Computed values

## W2NCl8 in #2
r2SCAN+U+rVV10 results
remark: the magnetic order is undecided
net magnetic moment: 0.09 μB per atom

## Pd3AuS4 in P42/m
r²SCAN results
net magnetic moment: 0.00 μB per atom

## Co2S3 in R-3c
r²SCAN results
net magnetic moment: 0.00 μB per atom

## LiBa2TiN3 in #129
r²SCAN results
net magnetic moment: 0.00 μB per atom

## LiMn2SnN in P4/mmm
r²SCAN results
net magnetic moment: 0.00 μB per atom

## ordered KMgAs0.5P0.5 in #129
r2SCAN+rVV10 results
net magnetic moment: 0.00 μB per atom

## Pt4Se3Br2 in #15
r2SCAN+rVV10 results
net magnetic moment: 0.00 μB per atom

## HgAl2PoTe3 in #8
r2SCAN+rVV10 results
net magnetic moment: 0.00 μB per atom

## Mn3IrPd2 in P4/mmm
PBE results
net magnetic moment: 0.00 μB per atom

## HfZr4SnSb3 in #12
r²SCAN results
net magnetic moment: 0.00 μB per atom

## LiMg2NCl2 in P-3m1
r²SCAN results
net magnetic moment: 0.00 μB per atom

## CsGaSe2 in #15
PBE results
net magnetic moment: 0.00 μB per atom

## CsV3O8 in #164
r²SCAN results
net magnetic moment: 0.00 μB per atom

## Ta2Os3Ir3 in #194
PBE results
net magnetic moment: 0.00 μB per atom

## YNi in #63
r²SCAN results
net magnetic moment: 0.00 μB per atom

## CaIr3In4 in #123
r²SCAN results
net magnetic moment: 0.00 μB per atom

## Th3Ge2 in P4/mbm
r²SCAN results
net magnetic moment: 0.00 μB per atom

## Pb2SbTe2 in R-3m
r2SCAN+rVV10 results
net magnetic moment: 0.00 μB per atom

## Mn4F15 in #5
PBE+U results
remark: the magnetic order is undecided
net magnetic moment: 0.68 μB per atom

## BaSrGa6Te8 in R-3m
r2SCAN+rVV10 results
net magnetic moment: 0.00 μB per atom

## W2Be2Si in I4/mmm
r²SCAN results
net magnetic moment: 0.00 μB per atom

## Cs3AgZn2As3 in P-62m
r2SCAN+rVV10 results
net magnetic moment: 0.00 μB per atom

## VRuIrZn in #129
r²SCAN results
net magnetic moment: 0.00 μB per atom

## (NH4)2S4 in #18
r2SCAN+rVV10 results
net magnetic moment: 0.00 μB per atom

## Cs2TaO2N in #63
HSEsol results
net magnetic moment: 0.00 μB per atom

## AlTiO3 in #148
r²SCAN results
net magnetic moment: 0.00 μB per atom

## SnSi2Br4 in #164
r2SCAN+rVV10 results
net magnetic moment: 0.00 μB per atom

## Fe3Al2B2 in #65
r²SCAN results
remark: the magnetic order is undecided
net magnetic moment: 0.00 μB per atom

## ordered K0.5Na0.5TiO2 in #166
r²SCAN results
remark: the magnetic order is undecided
net magnetic moment: 0.00 μB per atom

## TaNbMoSe6 in #1
r2SCAN+rVV10 results
remark: the magnetic order is undecided
net magnetic moment: 0.06 μB per atom

## Hf2Fe3P in P63/mmc
r²SCAN results
net magnetic moment: 0.00 μB per atom

## TiSiSe3 in R-3
HSE06+D3 results
net magnetic moment: 0.00 μB per atom